Calculated properties

Calculations on Mg at the Σ5 [001] symmetric tilt grain boundary with (310) boundary plane in fcc Al (0.99 solute atoms per nm²) with r2SCAN (remark: this method missed its lab check) yield a solute segregation energy from its most stable site in bulk Al to the most favourable segregation site (negative for exothermic segregation) of -0.59 eV.